Simulation summary

Calculations on SrGeF [R-3m, No. 166] with SOGGA11 (remark: doubtful: it relaxed to a cell whose proportions differ from the given one's by over 8%) yield an incompressibility of 34 GPa.
Calculations on TiV₄W [F-43m, No. 216] with r²SCAN+SOC yield a V/N of 14.3 A^3/atom.
With HSE06, we obtain for CdHgZn₂Se₃Te [P1, No. 1] a V/N of 27.4 A^3/atom.
With PET-OMAD-S (machine-learned potential), we obtain for Zr₃PdPt₂Zn₃In₃ [Imm2, No. 44] (remark: without LO-TO splitting) a highest optical phonon frequency at Γ of 205 cm⁻¹.
With r2SCAN, we obtain for ZnCdH₂O₂F₂ [Pm, No. 6] a computed minimum direct band gap of 2.900 eV.
Calculations on Ta₂V₂CN [Pm, No. 6] with WC yield a computed band gap Eg of 0.00 eV.
Calculations on CdGeP₂ chalcopyrite (biaxially strained by -1% in the (110) plane) with HSE06 (remark: without LO-TO splitting) yield a highest optical phonon frequency at Γ of 401 cm⁻¹.
With PET-MAD-S 1.6 (machine-learned potential), we obtain for Nb₂WMo [C2/m, No. 12] a Hill shear modulus of 63.55 GPa, a VRH-averaged elastic modulus E of 168.6 GPa, a Poisson's ratio from the Hill-averaged bulk and shear moduli of 0.327, a speed of sound (longitudinal, polycrystalline) of 4.639 km/s, a polycrystalline shear wave velocity of 2.354 km/s and an elastic-constant Debye temperature TD of 306.4 K.
Calculations on ZrFeRhGa [F-43m, No. 216] (biaxially strained by +1.5% in the (001) plane) with BLYP yield a density of states N(E) averaged over approximately EF ± 0.2 eV of 0.237 states/eV per atom, a mean Fermi velocity ⟨vF⟩ of 2.471 10⁵ m/s, a strain energy of 5.306 meV per atom and an avg. in-plane stress (+ = tension) of 3.790 GPa.
With HSE06, we obtain for Y₂LuInO [P4/mmm, No. 123] (under 15 GPa) a V/N of 18.6 A^3/atom.
With PBEsol, we obtain for LaYO₃ [P2/m, No. 10] an enthalpy of formation of -3.51 eV atom⁻¹.
Calculations on BaO₂ [Fm-3m, No. 225] with optPBE-vdW (remark: doubtful: a missing or small moment may come from starting with too little spin, or none) yield an enthalpy of formation of -1.37 eV atom⁻¹. When BaO2 (I4/mmm) is measured, the formation enthalpy is -634.3 kJ/mol, or -2.191 eV/atom (single crystal, 298 K).
With r2SCAN, we obtain for TiNbMo₄ [P-3m1, No. 164] a density of states N(E) averaged over approximately EF ± 0.2 eV of 0.745 states/eV per atom.
With r²SCAN+SOC, we obtain for MgLi₂SiTe₄ [I-42m, No. 121] (+1% uniaxial strain parallel to [100]) a strain energy of 0.219 meV per atom and an axial stress under uniaxial loading (tensile positive) of 0.234 GPa.
With r2SCAN, we obtain for CoHgC₄N₄Se₃S [P1, No. 1] (lattice fixed to that of CdHgC₄N₄Se₃S) an average nearest-neighbor distance of 1.496 Å and an average Co-site bond length (4 nearest neighbors) of 1.932 Å.
Calculations on BaAs₂P [C2/m, No. 12] with r2SCAN yield a V/N of 27.2 A^3/atom.